Within PBEsol with spin–orbit coupling, Bi$_3$O$_2$Sr$_7$ (space group I4/mmm) is found to have a room-temperature resistivity of 88 uOhm cm.
Within r2SCAN, Ga$_2$S$_2$Se$_2$Zn (space group C2) (at T = 300 K) is found to have a κ$_{lat}$ (a axis) of 9.1 W/(m K), a phonon thermal conductivity along b of 13 W/(m K) and a phonon thermal conductivity parallel to c of 9.3 W/(m K).
BaGa$_2$O$_4$ (barium gallate) (space group Cmc2$_1$) was studied in r2SCAN, where its refractive index for light polarized along the a axis equals 1.789, its refractive index for light polarized along the b axis equals 1.832 and its refractive index n$_c$ (E ∥ c) equals 1.818.
Within r2SCAN, B$_3$KO$_9$Zn$_4$ (space group P2/c) is found to have an E$_f$ of -2.1 eV per atom.